DFT results

* calcium fluoride (Fm$\bar{3}$m), defect pair of H in an interstitial position and an Y-on-Ca substitution: r2SCAN (remark: Y_Ca–H_i(+2) is lower with its parts further apart) binding energy of the complex for Y$_{\mathrm{Ca}}^{•}$ + H$_{\mathrm{i}}^{•}$ → (Y$_{\mathrm{Ca}}$-H$_{\mathrm{i}}$)$^{••}$ (isolated defects minus complex) -0.61 eV
* LiGaSi2O6 (C2/c), interstitial H: r2SCAN with HSE06 band edges (remark: The perfect crystal gains by a distortion that a defect or a carrier set off in another calculation, so it is probably unstable at 0 K, and these numbers are for the undistorted form) (+/-) defect level above the top of the valence band 4.83 eV, (+/-) defect level below the bottom of the conduction band 1.68 eV
* hexagonal boron nitride, defect pair of H in an interstitial position and a B-site vacancy: HSE06 (remark: v_B can rearrange into a lower defect) binding energy of the complex for V$_{\mathrm{B}}$′ + H$_{\mathrm{i}}^{•}$ → (V$_{\mathrm{B}}$-H$_{\mathrm{i}}$)$^{×}$ (isolated defects minus complex) 3.50 eV, binding energy of the complex for V$_{\mathrm{B}}$′ + H$_{\mathrm{i}}^{×}$ → (V$_{\mathrm{B}}$-H$_{\mathrm{i}}$)′ (isolated defects minus complex) 5.42 eV, binding energy of the complex for V$_{\mathrm{B}}$′ + H$_{\mathrm{i}}$′ → (V$_{\mathrm{B}}$-H$_{\mathrm{i}}$)′′ (isolated defects minus complex) 4.26 eV
* Hf$_{2}$Pd$_{2}$AlSb (hafnium palladium aluminum antimonide) (I$\bar{4}$2d), Te-on-Sb substitution: r2SCAN with HSE06 band edges (+/0) defect level above the top of the valence band 0.67 eV, (+/0) defect level below the bottom of the conduction band 0.01 eV
* Bi$_{2}$O$_{2}$Te$_{0.5}$Se$_{0.5}$ (I4/mmm), random mixed crystal: r2SCAN (remark: The cell didn't keep the structure that is given, since the atoms of one kind of site moved 0.09 Å together, so its values are those of a distorted form) average volume per atom 19.8 Å^3/atom
* ZrSi2 (Cmcm), (021) surface, ending in Si over Si and Zr: r2SCAN azimuthally averaged tensile surface stress 1.7 N/m
* Ti2AlN (P63/mmc), dilute Mg solute: r2SCAN (remark: it replaces Al) ΔH$_{soln}$ (at solute saturation) 0.42 eV, solute misfit volume 4.2 Å³ per solute atom
* Zr$_{3}$ZnO (zirconium zinc oxide) (Cmcm), (130) facet, Zn termination above Zr: r2SCAN vacuum work function 3.71 eV